PBEsol+DMFT predicts that Ni$_{5}$GaSe$_{2}$ (I4/mmm, No. 139) ((001)-plane biaxial strain: -3%, cell clamped out of plane) has a max. long-lived d moment (PM state) of 0.070 Bohr magnetons, a largest instantaneous d-shell magnetic moment of 1.021 Bohr magnetons and a ratio of the quasiparticle effective mass to the band mass of 1.374.
PBEsol+DMFT predicts that PtPdPb$_{4}$ (P4/mmm, No. 123) has a max. long-lived d moment (PM state) of 0.000 Bohr magnetons, a largest instantaneous d-shell magnetic moment of 0.679 Bohr magnetons and a ratio of the quasiparticle effective mass to the band mass of 1.003.
PBEsol+DMFT gives C$_{12}$H$_{12}$Br$_{2}$Cl$_{2}$CuN$_{2}$ (P$\bar{1}$, No. 2) (+3% equibiaxial strain in (001)) a max. long-lived d moment (PM state) of 0.207 Bohr magnetons and a largest instantaneous d-shell magnetic moment of 0.491 Bohr magnetons.
PBEsol+DMFT gives CoAuSn (I4/mmm, No. 139) (at a pressure of 12 GPa) a max. long-lived d moment (PM state) of 0.353 Bohr magnetons, a largest instantaneous d-shell magnetic moment of 1.424 Bohr magnetons and a ratio of the quasiparticle effective mass to the band mass of 1.542.
PBEsol+DMFT gives VW$_{3}$Se$_{8}$ (Pmm2, No. 25) (-1.5% equibiaxial strain in (010)) a max. long-lived d moment (PM state) of 0.366 Bohr magnetons, a largest instantaneous d-shell magnetic moment of 1.843 Bohr magnetons and a ratio of the quasiparticle effective mass to the band mass of 1.248.
PBEsol+DMFT predicts that PbBi$_{3}$Fe$_{3}$TiO$_{12}$ (R3, No. 146) has a max. long-lived d moment (PM state) of 4.691 Bohr magnetons and a largest instantaneous d-shell magnetic moment of 4.721 Bohr magnetons.
PBEsol+DMFT predicts that BaSrCrSnO$_{6}$ (F$\bar{4}$3m, No. 216) has a max. long-lived d moment (PM state) of 1.977 Bohr magnetons and a largest instantaneous d-shell magnetic moment of 2.313 Bohr magnetons.
PBEsol+DMFT predicts that HfNbGaC (P-6m2) has a max. long-lived d moment (PM state) of 0.016 Bohr magnetons, a largest instantaneous d-shell magnetic moment of 1.695 Bohr magnetons and a ratio of the quasiparticle effective mass to the band mass of 1.040.
PBEsol+DMFT predicts that MoPt$_{2}$Se$_{5}$Te (Cm, No. 8) has a max. long-lived d moment (PM state) of 0.095 Bohr magnetons and a largest instantaneous d-shell magnetic moment of 1.773 Bohr magnetons.
PBEsol+DMFT gives IrMoO$_{5}$ (Amm2, No. 38) a max. long-lived d moment (PM state) of 0.096 Bohr magnetons, a largest instantaneous d-shell magnetic moment of 1.582 Bohr magnetons and a ratio of the quasiparticle effective mass to the band mass of 1.037.
PBEsol+DMFT gives Ba$_{3}$FeTa$_{2}$O$_{9}$ (P$\bar{3}$m1, No. 164) (+1.5% equibiaxial strain in (0001)) a max. long-lived d moment (PM state) of 3.850 Bohr magnetons and a largest instantaneous d-shell magnetic moment of 3.873 Bohr magnetons.
PBEsol+DMFT predicts that FeBi$_{2}$PbO$_{6}$ (R3, No. 146) (R3 atomic arrangement with 100% mixed pairs) has a max. long-lived d moment (PM state) of 4.599 Bohr magnetons and a largest instantaneous d-shell magnetic moment of 4.644 Bohr magnetons.